{"compound": "PbAs2S2Te2", "space_group": "R-3m", "method": "DFT (LDA)", "remark": "without LO-TO splitting", "highest-frequency Γ mode without LO–TO splitting [cm-1]": 256}
{"compound": "Zn4SbB3O10", "space_group": "Cm", "method": "HSE06@PBE", "calculated minimum direct band gap [eV]": 4.267}